Mg/Ru(101̄0) (single adatom)
functional: DFT-PBEsol
nearest Ru neighbor distance at the minimum-energy binding site: 2.72 angstrom
perpendicular height over the clean surface's highest atom, in the most favorable site: 1.68 angstrom
Bader charge at the preferred adsorption site: 1.24 e
absolute value of the Hirshfeld-projected spin moment on the adatom, most stable site: 0.00 Bohr magnetons